PET-MAD-S 1.6 (machine-learned potential) predicts that SnPtS₂Se₂ (Pm, no. 6) (remark: doubtful: it includes the strain energy of another functional's geometry) has a heat of formation of -0.44 eV per atom.
PBE predicts that ordered CoGe₀.₅Si₀.₅ (P2₁, no. 4) has a heat of formation of -0.38 eV per atom.
PBE+D3(BJ) predicts that the (001) face of B1 zinc monoxide (10.7-Å-thick slab) has an ionization potential of 5.12 eV. In experiments on ZnO (P63mc), the ionisation energy is 7.7 eV (hole-blocking layer, quoted as HOMO level).
PBEsol predicts that TaWMo₄P₆ (Pmm2, no. 25) has a density of states N(E) averaged over approximately EF ± 0.4 eV of 0.414 states/eV per atom.
PBE gives the (010) face of InGaAsSb (Pmm2, no. 25) (11.0-Å-thick slab) a surface energy γ of 0.40 J m⁻².
LDA predicts that the point defect Pb_In in ZB indium monoarsenide (Pb doping level: 25%) has a calculated gap between the highest occupied and lowest unoccupied levels of 0.000 eV.
PBEsol predicts that VSnO₄ (Cmmm, no. 65) has a calculated bandgap energy of 0.00 eV.
SevenNet-0 (machine-learned potential) gives In2Al3GaN6 (P1) a heat of formation of -0.78 eV per atom.
LDA predicts that the (001) face of rock salt tin monocarbide (7.1-Å-thick slab) (remark: doubtful: it includes the strain energy of another functional's geometry) has a surface energy γ of 0.99 J m⁻².
PBE predicts that the point defect B_C (site 5 of 5) in Ta₂Si₃C₅ (P3m1, no. 156) (B doping level: 5%) has a unit-cell parameter a of 3.205 Å, a unit cell dimension c of 13.58 Å, a mean dopant–neighbour distance over the 4 closest atoms of 2.096 Å and a volume change per atom of 0.703 %.
optB86b-vdW gives the (0001) surface of Zr3Al (P63/mmc) (10.0 Å film) a calculated bandgap energy of 0.00 eV. In experiments on bulk Zr3Al (Pm-3m), the band gap is 0 eV (a metal, no gap).
LDA predicts that the neutral point defect S_Mo (site 2 of 2) in WMo₃S₆Se₂ (P6̄m2, no. 187) (vs. pure elements, 36 atoms/cell) (remark: doubtful: it includes the strain energy of another functional's geometry) has a formation energy E_f of 5.50 eV.
PBE0@PBE predicts that the (110) surface of MgO (Fm-3m) (15.0 Å film) has an ionization potential of 6.38 eV. When MgO (Fm-3m) is measured, the ionisation energy is 9.1 eV (UPS).
r2SCAN gives the (001) surface of Ru2Rh (C2/m) (6.1 Å film) an avg. NN distance rNN of 2.600 Å, a slab thickness d between the centres of the outermost atoms of 4.354 Å and a minimum interatomic distance of 2.597 Å.
rev-vdW-DF2 predicts that an isolated sheet of orthorhombic antimony(III) selenide (Pnma, no. 62) (layer number N = 1) has a conduction band minimum below the vacuum level of 4.60 eV. When Sb2Se3 (Pnma) is measured, the electron affinity is 4.15 eV.
HSE06 gives the (11-20) surface of AgScS2 (R3m) (5.6 Å film) a conduction band minimum below the vacuum level of 3.52 eV.